Calculated properties

We ran MACE-MPA-0 (machine-learned potential) on MnCo2 (space group Fd-3m) and found that its bulk modulus K is 162 GPa.
We ran SevenNet-0 (machine-learned potential) on Y8ON (space group P-1) (2 + 2 superlattice) and found that its bulk modulus K is 41 GPa.
We ran PET-OMat-S (machine-learned potential) on ZnSiSbAs (space group Pc) (2 + 2 superlattice) and found that its bulk modulus K is 56 GPa.
When HfTaSi (space group Pnma) is calculated with PET-OMat-S (machine-learned potential), the bulk modulus K is 169 GPa.
We ran SevenNet-0 (machine-learned potential) on CuHg2GaS4 (space group I-42m) and found that its bulk modulus K is 59 GPa.
We ran MACE-MPA-0 (machine-learned potential) on RhSnPb (space group Pba2) (2 + 2 superlattice) and found that its bulk modulus K is 80 GPa.
When chalcopyrite MgSnSb2 is calculated with SevenNet-0 (machine-learned potential), the bulk modulus K is 41 GPa.
We ran PET-OMat-S (machine-learned potential) on LaPdGe2Si (space group I4mm) and found that its bulk modulus K is 93 GPa.